Simulation summary

According to r2SCAN+rVV10 shifted to the HSE06 gap, Cs3AuI2 [Immm] has a long-wavelength refractive index of 1.83, an electronic part of the relative permittivity (ε_el) of 3.33, a n(589 nm) of 1.90, a long-wavelength Δn of 0.002, a birefringence at a wavelength of 589 nm of 0.006 and an Abbe value of 15.
According to r2SCAN meta-GGA, RbRu2O8 [R-3m] has a formation enthalpy of -1.0 eV/atom.
At the r2SCAN+U level, Rb2GaWF6 [Fm-3m] shows an electron DOS mass m_de of 5.5 m0, a 300 K effective density of conduction-band states N_C of 3.2e+20 cm⁻³, a separation between the lowest conduction band and the next one of the same spin of 0.13 eV, a m_h* (DOS) of 34 m0, an effective valence band density of states (300 K) of 5e+21 cm⁻³ and a splitting between the top valence band and the next same-spin band of 0.00 eV.
According to r2SCAN+rVV10, Ba2MgAu4Sb3 [P-4m2] has a volume-specific absorption cross-section σ_abs/V of a small sphere in H₂O (400–700 nm) of 16 μm²/μm³ and a volume-specific absorption cross-section σ_abs/V of a small sphere in H₂O (700–1350 nm) of 6.8 μm²/μm³.
At the r2SCAN meta-GGA level, Zr3NiRhIrAl3 [P-6] shows a DOS(E_F) (with SOC) of 0.46 per eV per atom and a SOC-corrected cohesive energy of 5.74 eV/atom.
According to r2SCAN+rVV10 shifted to the HSE06 gap, C5H6Br2S5 [P-1] has a long-wavelength refractive index of 2.18, an electronic part of the relative permittivity (ε_el) of 4.74, a n(589 nm) of 2.39, a long-wavelength Δn of 0.772, a birefringence at a wavelength of 589 nm of 1.013 and a direct-transition absorption onset at α = 1 × 10⁴ cm⁻¹ of 2.70 eV.
According to r2SCAN meta-GGA, Cu6InGe [Pmm2] has an interband contribution to ε_2 at 0.5 eV of 80, an interband contribution to ε_2 at 0.75 eV of 41, an interband contribution to ε_2 at 1 eV of 26, an interband contribution to ε_2 at 1.25 eV of 13, an interband contribution to ε_2 at 1.5 eV of 8.2 and an interband contribution to ε_2 at 2 eV of 7.9.
According to r2SCAN meta-GGA, AgMnAsS3 [P4322] has a shear modulus of 17.3 GPa, a Young's modulus E of 46.4 GPa, a Poisson's ratio σ of 0.34, a ρ of 4.66 g/cm^3, a hydrostatic bulk modulus of 48.6 GPa and a universal anisotropy index A^U of 0.62.